First-principles data

Task: estimate the DFT-PBE result for a 2D slab of TaMoSe4 (+2.4% in-plane biaxial strain).
Answer: electronic density of states near the Fermi level (within about 0.2 eV) 0.518 states/eV per atom

Task: estimate the revPBE result for SrSc2NbO6 (R32) (with the lattice vectors of SrSc2TiO6).
Answer: electronic density of states near the Fermi level (within about 0.2 eV) 0.576 states/eV per atom